Computed values

With r²SCAN, we obtain for Zn₅CuZr₆ in Immm, #71 a volume-normalised absorption cross-section of a small spherical particle in water over 400–700 nm of 13 μm²/μm³ and a volume-normalised absorption cross-section of a small spherical particle in water over 700–1350 nm of 4.9 μm²/μm³.
Calculations on ErIrSn in P-62m with r²SCAN yield a volume-normalised absorption cross-section of a small spherical particle in water over 400–700 nm of 11 μm²/μm³ and a volume-normalised absorption cross-section of a small spherical particle in water over 700–1350 nm of 7.3 μm²/μm³.
With r²SCAN, we obtain for NbTiC in P3m1, #156 a volume-normalised absorption cross-section of a small spherical particle in water over 400–700 nm of 12 μm²/μm³ and a volume-normalised absorption cross-section of a small spherical particle in water over 700–1350 nm of 4.8 μm²/μm³.
With r²SCAN, we obtain for La2Ni4InGa in P-3m1 a volume-normalised absorption cross-section of a small spherical particle in water over 400–700 nm of 21 μm²/μm³ and a volume-normalised absorption cross-section of a small spherical particle in water over 700–1350 nm of 6.5 μm²/μm³.
With r²SCAN, we obtain for In₃Rh₂La₂ in C2/m, #12 a volume-normalised absorption cross-section of a small spherical particle in water over 400–700 nm of 15 μm²/μm³ and a volume-normalised absorption cross-section of a small spherical particle in water over 700–1350 nm of 6.6 μm²/μm³.
Calculations on La3Ga2Ge3 in Cmcm with r²SCAN yield a volume-normalised absorption cross-section of a small spherical particle in water over 400–700 nm of 12 μm²/μm³ and a volume-normalised absorption cross-section of a small spherical particle in water over 700–1350 nm of 5.1 μm²/μm³.
Calculations on Zn₂NiLa in R3m, #160 with r²SCAN yield a volume-normalised absorption cross-section of a small spherical particle in water over 400–700 nm of 21 μm²/μm³ and a volume-normalised absorption cross-section of a small spherical particle in water over 700–1350 nm of 4.6 μm²/μm³.
Calculations on Sr2TmReO6 in Fm-3m with r²SCAN yield a volume-normalised absorption cross-section of a small spherical particle in water over 400–700 nm of 0.15 μm²/μm³ and a volume-normalised absorption cross-section of a small spherical particle in water over 700–1350 nm of 2.0 μm²/μm³.
Calculations on GaLaGe₂ in P4/mmm, #123 with r²SCAN yield a volume-normalised absorption cross-section of a small spherical particle in water over 400–700 nm of 13 μm²/μm³ and a volume-normalised absorption cross-section of a small spherical particle in water over 700–1350 nm of 2.3 μm²/μm³.
Calculations on La2Pd3PtGa4 in P-4m2 with r²SCAN yield a volume-normalised absorption cross-section of a small spherical particle in water over 400–700 nm of 28 μm²/μm³ and a volume-normalised absorption cross-section of a small spherical particle in water over 700–1350 nm of 5.2 μm²/μm³.
With r²SCAN, we obtain for La7Y in Fm-3m a volume-normalised absorption cross-section of a small spherical particle in water over 400–700 nm of 14 μm²/μm³ and a volume-normalised absorption cross-section of a small spherical particle in water over 700–1350 nm of 3.3 μm²/μm³.
With r²SCAN, we obtain for Ga₂RhMn in P4/mmm, #123 a volume-normalised absorption cross-section of a small spherical particle in water over 400–700 nm of 15 μm²/μm³ and a volume-normalised absorption cross-section of a small spherical particle in water over 700–1350 nm of 5.1 μm²/μm³.
Calculations on YMgAu2 in Fm-3m with r²SCAN yield a volume-normalised absorption cross-section of a small spherical particle in water over 400–700 nm of 35 μm²/μm³ and a volume-normalised absorption cross-section of a small spherical particle in water over 700–1350 nm of 2.6 μm²/μm³.
Calculations on La3NiGa3Ge2 in P-62m with r²SCAN yield a volume-normalised absorption cross-section of a small spherical particle in water over 400–700 nm of 11 μm²/μm³ and a volume-normalised absorption cross-section of a small spherical particle in water over 700–1350 nm of 3.9 μm²/μm³.
Calculations on PdPt7Bi2As2 in I4/mmm with r²SCAN yield a volume-normalised absorption cross-section of a small spherical particle in water over 400–700 nm of 15 μm²/μm³ and a volume-normalised absorption cross-section of a small spherical particle in water over 700–1350 nm of 3.5 μm²/μm³.
Calculations on SnRh₃CaSi in P6̄m2, #187 with r²SCAN yield a volume-normalised absorption cross-section of a small spherical particle in water over 400–700 nm of 24 μm²/μm³ and a volume-normalised absorption cross-section of a small spherical particle in water over 700–1350 nm of 3.9 μm²/μm³.
Calculations on BiSn₂Ca₂ in P4/mbm, #127 with r2SCAN+rVV10 yield a volume-normalised absorption cross-section of a small spherical particle in water over 400–700 nm of 13 μm²/μm³ and a volume-normalised absorption cross-section of a small spherical particle in water over 700–1350 nm of 7.6 μm²/μm³.
With r²SCAN, we obtain for Pb₅Sc₆ in Ibam, #72 a volume-normalised absorption cross-section of a small spherical particle in water over 400–700 nm of 14 μm²/μm³ and a volume-normalised absorption cross-section of a small spherical particle in water over 700–1350 nm of 4.7 μm²/μm³.
Calculations on AgRhSc₄ in F4̄3m, #216 with r²SCAN yield a volume-normalised absorption cross-section of a small spherical particle in water over 400–700 nm of 17 μm²/μm³ and a volume-normalised absorption cross-section of a small spherical particle in water over 700–1350 nm of 5.0 μm²/μm³.
Calculations on Ti₃LiN₄ in Cmmm, #65 with r²SCAN yield a volume-normalised absorption cross-section of a small spherical particle in water over 400–700 nm of 12 μm²/μm³ and a volume-normalised absorption cross-section of a small spherical particle in water over 700–1350 nm of 15 μm²/μm³.
With r2SCAN+rVV10, we obtain for La4Bi2PTe in P2/m a volume-normalised absorption cross-section of a small spherical particle in water over 400–700 nm of 10 μm²/μm³ and a volume-normalised absorption cross-section of a small spherical particle in water over 700–1350 nm of 4.2 μm²/μm³.
Calculations on Ag₃NiLa₄ in P4/mmm, #123 with r²SCAN yield a volume-normalised absorption cross-section of a small spherical particle in water over 400–700 nm of 22 μm²/μm³ and a volume-normalised absorption cross-section of a small spherical particle in water over 700–1350 nm of 8.1 μm²/μm³.
Calculations on Au₂SrAs₄ in Fddd, #70 with r2SCAN+rVV10 yield a volume-normalised absorption cross-section of a small spherical particle in water over 400–700 nm of 6.7 μm²/μm³ and a volume-normalised absorption cross-section of a small spherical particle in water over 700–1350 nm of 1.0 μm²/μm³.
With r²SCAN, we obtain for PtRhSr₂Ba₆ in Fm3̄m, #225 a volume-normalised absorption cross-section of a small spherical particle in water over 400–700 nm of 33 μm²/μm³ and a volume-normalised absorption cross-section of a small spherical particle in water over 700–1350 nm of 9.3 μm²/μm³.